Computed values

1. ZnTe (F-43m), Fe on Zn's site, net spin 4 μB at charge 0 and 3 μB at charge -1: r2SCAN (remark: such energies were too low in their lab check) E_em for electron capture at q = 0 (vertical, if radiative) 0.37 eV, vertical photoionization energy for electron emission from charge state -1 0.62 eV, E_em for hole capture at q = -1 (vertical, if radiative) 1.18 eV, vertical photoionization energy for hole emission from charge state 0 1.43 eV